{"compound": "In3Al4AsBi6", "space_group": "R3m", "system": "uniaxial ε_[0001] = +1.6%, ε⊥ = 0", "method": "DFT-PBEsol", "energy relative to the unstrained cell [meV/atom]": 1.985, "uniaxial stress, positive in tension [GPa]": 1.212}
{"compound": "NdPt2SiGe", "space_group": "I4mm", "system": "+1.2% shear strain between [001] and [100]", "method": "PET-OMat-S (machine-learned potential)", "energy relative to the unstrained cell [meV/atom]": 0.541, "shear stress [GPa]": 0.760}
{"compound": "CoRb3H6", "space_group": "Fm-3m", "system": "under biaxial strain of +2.4% in the (111) plane", "method": "SevenNet-l3i5 (machine-learned potential)", "energy relative to the unstrained cell [meV/atom]": 2.687, "mean in-plane stress, positive in tension [GPa]": 1.048}
{"compound": "BaGeAs2O8", "space_group": "C2/m", "system": "under biaxial strain of -1.6% in the (001) plane", "method": "PET-OMAD-S+D3(BJ) (machine-learned potential)", "energy relative to the unstrained cell [meV/atom]": 4.007, "mean in-plane stress, positive in tension [GPa]": -3.013}